Simulation summary

borosilicate glass with four B to 15 Si (modelled as Si30B8O72), one N2 molecule | r2SCAN+rVV10 (remark: not checked against measurements; the glass is a bond-switching model) | solution energy E_sol at the lowest-energy site (gas-phase reference, negative = bound, median over 5 simulation cells) -0.32 eV | energy of solution from the free gas into the most stable site, zero-point energy included (negative if bound, median of 5 simulation cells) -0.29 eV